r²SCAN run on CaK₂Cl₄ (C2/m, monoclinic), biaxially strained by -1% in the (010) plane finished: lattice constant a = 13.22 angstrom, cell length b = 4.098 angstrom, lattice parameter c = 8.409 angstrom, mass density = 2.171 g/cm³, average distance from each atom to its closest neighbor = 2.839 angstrom, shortest K–neighbor distance in the first coordination shell = 3.153 angstrom
HSE06 run on ordered CdS₀.₆Te₀.₄ (I4̄m2, tetragonal), [001] axis strained uniaxially by -1.5% finished: lattice constant a = 4.399 angstrom, lattice parameter c = 29.98 angstrom, mass density = 5.229 g/cm³, average distance from each atom to its closest neighbor = 2.643 angstrom, shortest S–neighbor distance in the first coordination shell = 2.571 angstrom, maximum first-shell S–neighbour separation r_max = 2.584 angstrom